DFT results

Task: estimate the r2SCAN result for a Si dangling bond back-bonded to three Si atoms near the SiO2/Si(001) interface (model 3) (0.8 Å into the Si from interface 2, total charge 0, reaction: Si• + H2O → Si-OH + H) (remark: one path at one site in one model; the bonds that change differ from those named; the released atom ends up bonded, not free; an end point may not be fully relaxed; not checked against measurements).
Answer: energy of the transition state relative to the neutral dangling bond alone and H2O in the gas 0.78 eV